Simulation summary

Ti2ZrMoSi4 (space group Pm, monoclinic), -3% uniaxial deformation along [001] by DFT (r2SCAN) => DOS within ~0.2 eV of EF 0.515 states/eV per atom